We ran r2SCAN ΔSCF on r2SCAN+rVV10 geometries on an O atom (bonded to C; 4.7 Å above the adsorbate-free surface's top heavy atom) of intact adsorbed Mo(CO)6 on hydroxylated wurtzite ZnO(0001), with 5.6 bridging OH per nm² (coverage 0.92 per nm²) (remark: its lab check passed, but had no case like this; the slab has an unscreened polarization field; a bond of the surface opens) and found that its final-state contribution to the O 1s core-level shift relative to the substrate peak is 0.70 eV.